Formula	Space group	System	Functional	Remark	Result
zinc-blende GaAs	F-43m	As on Ga's site next to Ga on As's site, charge 0	r²SCAN	-	Bader partial charge q on one arsenic atom lying 1.2 Å from the defect center -0.02 e; Bader partial charge q on one gallium atom lying 1.2 Å from the defect center 0.08 e; avg. Bader charge (3 Ga sites, 3.0 Å from defect center) 0.45 e; avg. Bader charge (3 As sites, 3.2 Å from defect center) -0.46 e; avg. Bader charge (5 Ga sites, 4.2 Å from defect center) 0.66 e; avg. Bader charge (3 As sites, 5.0 Å from defect center) -0.67 e
m-ZrO₂	-	(Mg(Zr) + F(O)) complex, charge -1, on the O site with 3 Zr at 2.05 to 2.16 Å, atom: Mg with 6 O at 2.02 to 2.51 Å and 1 F at 2.17 Å, part of the defect	HSE06 ΔSCF on r2SCAN geometries	such values missed their lab check, which had only other elements; the frozen core may make Mg's shifts 10 to 20% too large	ΔEB(Mg 2p) relative to Mg_Zr (q = -2) 0.42 eV
bare TiN(100) surface	-	C atom (in C2H6Al; bonded to 3 H and Al; one of 2 alike) of the adsorbed product of the step AlMe3 → AlMe2* + Me*, coverage 0.86 per nm²	r2SCAN on r2SCAN+rVV10 geometries	the program warned about the relaxation's electronic state; the product may have lower forms	initial-state Bader charge of C (no core hole) -0.78 e; Bader charge on C in the core-hole state, including the charge of the hole -1.39 e; increase in the adsorbate's Bader electron population with the core hole (an overestimate of the charge transfer) 0.67; peak-to-peak variation of the initial-state carbon 1s shift among like atoms 0.08 eV
initially bare tetragonal SrTiO3(001), TiO2-ended, after adsorbing 0.8 HCl per nm²	-	1.21 nm² cell	r2SCAN+rVV10	from a provisional projection	ICOHP_avg,before of retained Ti–O back bonds for surface Ti that ends up bonded to 1 added Cl -4.84 eV; avg. ICOHP (Ti–O back bonds, intact), after modification, surface Ti bound to 1 added Cl -3.96 eV
HfZrO₄	Pc	(Sc(Hf) + C(O)) complex, polar orthorhombic phase, Hf and Zr in alternate (001) planes, charge +2, at a 3-fold site of O, C1 symmetry, local vibrational mode: the 2nd highest of 2, mainly a stretch of O-C	RPBE at r2SCAN's lattice	its lab check passed, but had no case like this	harmonic wavenumber ν̃ 879 cm-1
CoCp2 adsorbed on bare hexagonal La2O3(0001)	-	coverage 0.83 per nm², intact	ωB97M-V//r2SCAN+rVV10	not checked against measurements	adsorbate binding energy Eb (more negative = stronger binding) -0.80 eV
P on Se's site beside P on Se's site in the same plane in free-standing monolayer 2H-WSe2	-	-	HSE	such sites, shapes and spins missed their lab check	total spin magnetisation (q = +1) 1 Bohr magnetons; total spin magnetisation (q = -1) 1 Bohr magnetons; total spin magnetisation (q = -2) 0.0 Bohr magnetons
amorphous oxide with a metal composition of In:Ga:Zn = 1:3:2	-	Ga atom (bonded to 3 O and 1 H; to 4 O without the defect; 1.74 Å from the defect) at an O vacancy holding one H (charge +1; as H on metal; the missing O was bonded to 3 Ga; nearest metals Ga at 1.8 Å, Ga at 1.8 Å, Ga at 3.3 Å, Ga at 3.4 Å and Ga at 3.4 Å)	HSE06 on r2SCAN geometries	such values missed their lab check; a learned potential made the glass	C_Q(⁷¹Ga) 25.5 MHz
amorphous In-Ga-O with In:Ga = 1:1	-	O atom (bonded to 3 In and 1 Ga; 3.12 Å from the defect) at interstitial H (charge +1; as a hydroxyl; nearest metals Ga at 2.4 Å, Ga at 2.5 Å, In at 2.6 Å, In at 2.6 Å and In at 2.7 Å)	LAK on r2SCAN geometries	such values missed their lab check; a learned potential made the glass	¹⁷O NMR quadrupolar coupling parameter C_Q -2.92 MHz
AlN	-	Li(Al) defect, charge -1, spin 1/2, about C3v symmetry, nucleus: N with 4 Al at 1.89 to 1.91 Å, 2.88 Å from the atom with the most spin, mean of 3 alike	HSE	-	isotropic part of the nitrogen-14 hyperfine tensor 3.63 MHz; nitrogen-14 anisotropic hyperfine parameter (A∥ − a)/2 2.38 MHz; ¹⁴N nuclear quadrupole coupling constant 0.19 MHz; EFG asymmetry parameter η 0.40; net spin within the atom's Voronoi cell 0.041 electrons; spin-up minus spin-down s occupation in the atom's PAW sphere 0.002 electrons
hexagonal Co	P6₃/mmc	in uniaxial strain normal to (0001), lateral lattice held	GGA-PBEsol	-	volume change at 1.2% tensile strain 1.2 %; volume change at 3% tensile strain 3.0 %; volume change at 6% tensile strain 6.0 %; volume change at 9% tensile strain 9.0 %
amorphous oxide with a metal composition of In:Ga:Zn = 2:1:1	-	Ga atom (bonded to 4 O; 3.46 Å from the defect) at interstitial H (charge -1; as H on metal; nearest metals In at 1.8 Å, Ga at 1.9 Å, Ga at 2.7 Å, Ga at 3.2 Å and In at 3.2 Å)	HSE06 on r2SCAN geometries	such values missed their lab check; a learned potential made the glass; the structure isn't a minimum in HSE06; usually not the lowest form at this charge; includes a lasting rearrangement of the glass; the sign means little, as η is near 1	C_Q(⁷¹Ga) -22.5 MHz
cubic CoSi	P2₁3	one added atom of phosphorus, having taken the site of one Si, which it pushed off	PBEsol + defect scattering theory	not checked against measurements; only the initial slope, as a whole at.% may add far less; may not be converged with the cell's size; less reliable, as a host atom has left its site	residual resistivity per atomic percent in the dilute limit 2410 μΩ cm per at.%
alpha-quartz SiO₂	-	(Naᵢ + Ge(Si)) complex, net spin 0 μB at charge +1 and 1 μB at charge 0, in a metastable form at charge +1	r²SCAN	one charge is never the lowest (negative U); from an extrapolated curve; such values missed their lab check	E_rel (q = 0, from the q = +1 geometry) 2.91 eV
O interstitial near the amorphous HfO₂/monolayer WSe₂ interface	-	0.2 Å into the monolayer WSe2 from interface 1, bonded to 1 Hf + 1 Se at charge 0, bonded to 3 Hf at charge -2	HSE06+D3(BJ)	one site in one model; a metastable level; this method missed its lab check; includes rebonding	vertical -1 → 0 transition level above the valence band maximum of monolayer WSe₂ 0.24 eV; structural relaxation energy after vertical charging, q = -1 to q = 0 0.91 eV; total mass-weighted displacement, 0/-1 7.0 amu^½ Å
amorphous InGaZnO4 (cooled at 3 K/ps)	-	O atom (bonded to 1 In and 3 Zn; 3.63 Å from the defect) at an O vacancy (charge +2; the missing O was bonded to 1 Ga and 2 Zn; nearest metals Zn at 2.2 Å, Ga at 2.7 Å, Zn at 2.8 Å, Zn at 3.0 Å and Ga at 3.5 Å)	HSE06 on r2SCAN geometries	such values missed their lab check; a learned potential made the glass; includes a lasting rearrangement of the glass	¹⁷O NMR quadrupolar coupling parameter C_Q 2.46 MHz